Calculated properties

## ordered W0.5Mo0.5S1.5Se0.5 in P3m1, no. 156, substitutional iodine impurity at the selenium site (ISe), 1-in-4 replacement
SevenNet-0+D3(BJ) (machine-learned potential) results
substitution energy E_sub: 0.81 eV

## ZrTi5N6 in C2/m, neutral N vacancy (next to 5 Ti and 1 Zr), 36-atom cell, from the pure elements
MACE-MPA-0 (machine-learned potential) results
formation enthalpy: 2.52 eV

## SnSSe in C2/m, sheet, 2 layers
PBE+D3(BJ) results
electron affinity (EA): 5.25 eV

## (11-20)-oriented ordered GaP0.5Sb0.5 surface in R3m, no. 160, thickness t = 6.1 Å
DFT-LDA results
γ_surf: 0.72 J/m2

## ordered Al0.5In0.5GaS3 in R3, no. 146
rSCAN results
V/N: 18.9 A^3/atom

## Al2AgCuS2Se2 in P1, no. 1
GGA-PBE results
average bond length from Ag to its 4 closest atoms: 2.589 Å

## ordered Mg0.5Zn0.5Sn2O5 in Amm2, no. 38, substitutional indium impurity at the tin site (InSn) (site 1 of 2), 1-in-12 replacement
PBE+D3(BJ) results
maximum spin magnetic moment on a single atom: 0.144 Bohr magnetons

## NbTiSi4 in Amm2, no. 38, neutral antisite titanium on the niobium sublattice (TiNb), supercell size: 30 atoms
GGA-PBE results
electronic density of states near the Fermi level (within about 0.4 eV): 0.394 states/eV per atom

## Co3Ti3GeSi2 in P31m, no. 157, neutral missing silicon atom (VSi), 27-atom simulation cell, with respect to the elemental phases
GGA-PBEsol results
remark: doubtful: it includes the strain energy of another functional's geometry
formation enthalpy: 3.85 eV

## MoSi3C4 in P3m1, no. 156, substitutional aluminum impurity at the silicon site (AlSi) (site 3 of 3), 1-in-12 replacement
GGA-PBEsol results
substitution energy E_sub: 1.09 eV

## Ti3LiS6 in P-3m1, no. 164, neutral missing sulfur atom (VS) (site 3 of 3), supercell size: 40 atoms
DFT-LDA results
electronic density of states near the Fermi level (within about 0.4 eV): 0.465 states/eV per atom

## (100)-oriented Ga2Zr3 surface in P4/mbm, no. 127, thickness t = 10.9 Å
r²SCAN results
WF: 3.74 eV